ZrCl2 adsorbed on Si-terminated ZrSi2(021) (axes c < a < b); rev-vdW-DF2; shortest bond from adsorbate Zr to surface Si 2.62 Å; shortest bond from adsorbate Zr to surface Zr 3.41 Å; shortest bond from adsorbate Cl to surface Zr 2.80 Å; longest Zr-Cl bond length within the adsorbate 2.46 Å